| Crystal | Symmetry | System | Method | Remark | Result |
|---|---|---|---|---|---|
| IrTeTm | F-43m | - | r²SCAN+rVV10 | - | B0 127 GPa |
| molybdenum monoarsenide | P-6m2 | - | r²SCAN | - | V/N 16.1 Å³ per atom |
| CaN3O3ScTa2 | R3 | - | HSE | - | enthalpy of formation -2.25 eV atom⁻¹ |
| AgAsP4Si3Zn | P1 | - | r²SCAN | - | density ρ 3.85 g cm⁻³; energy above the convex hull of competing phases 17 meV atom⁻¹; atomization energy per atom 3.70 eV atom⁻¹ |
| F12GeS2 | Pnnm | - | HSE | - | theoretical energy band gap 7.01 eV |
| HgIn2Te2 | P21/m | (001) face | r²SCAN+rVV10 | - | workfunction 4.45 eV |
| F6MgMnNi | P42nm | temperature: 300 | Boltzmann equation in r²SCAN+U | without scattering by spins | r2SCAN+U direction-averaged lattice thermal conductivity κL at 300 K 8.20 W/(m·K); lattice thermal conductivity along the least conductive direction at 300 K (BTE, r2SCAN+U) 7.54 W/(m·K); ratio of κph along the most conductive direction to that along the least conductive (300 K, Boltzmann equation, r²SCAN+U) 1.26 |
| BeHfO5Si | P1 | - | HSE | - | theoretical minimum direct band gap 6.53 eV; bandgap calculated with spin–orbit coupling (SOC) 6.39 eV |